tin lead silicide Sn₈PbSi (I4̄, no. 82) by PBEsol => elastic stiffness constant C33 64.22 GPa, elastic stiffness constant C44 28.12 GPa, Poisson's ratio (Voigt–Reuss–Hill average) 0.280, aggregate compressional wave velocity V_P 3.525 km/s, S-wave velocity of the polycrystalline material 1.948 km/s, elastic Debye temperature θ_D 200.1 K
cadmium tantalum boride CdTa₃B₈ (P6/mmm, no. 191) by r2SCAN+SOC => mean atomic volume 11 Å3/atom
zirconium copper germanide Zr₂CuGe (P4/mmm, no. 123), with the lattice vectors of Ti₂CuGe by HSEsol => D(E) averaged from about 0.2 eV below to about 0.2 eV above E_F 0.436 states/eV per atom
Cu₂HgCl₂Br₂ (C2, no. 5) by r2SCAN => computed band gap E_g 0.3 eV
Hg₂Zn₂Se₃Te (C2, no. 5) by Stillinger-Weber (force field) (remark: without LO-TO splitting) => highest Γ-point phonon frequency 310 1/cm
LaCuAl₅ intermetallic (P4/mmm, no. 123) by N12-SX => D(E) averaged from about 0.2 eV below to about 0.2 eV above E_F 0.287 states/eV per atom
L10 AuCu, under uniaxial strain of -1.6% in the [001] direction by HSE06 (remark: without LO-TO splitting) => highest Γ-point phonon frequency 188 1/cm
RbAuH₂I₄ (I222, no. 23) by LDA => mean atomic volume 30 Å3/atom
potassium gold oxide KAuO₂ (Cmcm, no. 63), (001) plane strained biaxially by +1.5%, remaining dimensions unchanged by PBEsol (remark: without LO-TO splitting) => highest Γ-point phonon frequency 597 1/cm
lead strontium oxide Pb₃SrO₄ (Pm3̄m, no. 221) by PBEsol => Voigt–Reuss–Hill shear modulus 43.69 GPa, VRH Young's modulus 114.3 GPa, elastic stiffness constant C11 180.8 GPa, elastic stiffness constant C12 58.05 GPa, elastic stiffness constant C44 34.71 GPa, Poisson's ratio (Voigt–Reuss–Hill average) 0.308
titanium zirconium vanadium carbide Ti₄ZrV₃C₄ (R3m, no. 160) by PBEsol => D(E) averaged from about 0.4 eV below to about 0.4 eV above E_F 0.785 states/eV per atom, Voigt–Reuss–Hill shear modulus 46.77 GPa, VRH Young's modulus 127.7 GPa, elastic stiffness constant C11 229.8 GPa, elastic stiffness constant C12 118.5 GPa, elastic stiffness constant C13 103.6 GPa
SrPdPt₃Ag intermetallic (R3m, no. 160) by r2SCAN => ρ_calc 13.29 g/cm3, avg. NN distance r_NN 2.843 angstrom, lattice parameter a 5.379 angstrom, cell parameter along the c axis 13.28 angstrom, average distance from Pd to its 6 nearest neighbors 2.703 angstrom, average distance from Pt to its 6 nearest neighbors 2.694 angstrom
La4Ni2Zn2BC (I4/mmm) by HSEsol+SOC => computed band gap E_g 0.0 eV
LaTaO4 (C2/c) by r2SCAN+rVV10 => formation energy from the elements -3.6 eV atom⁻¹
Ir₄Pd₂InGa₅ intermetallic (I4/mmm, no. 139) by PBEsol => aggregate compressional wave velocity V_P 4.499 km/s, S-wave velocity of the polycrystalline material 2.065 km/s, elastic Debye temperature θ_D 284.2 K
MgMoPd₆ intermetallic (P4/mmm, no. 123) by HSE06 (remark: without LO-TO splitting) => highest Γ-point phonon frequency 251 1/cm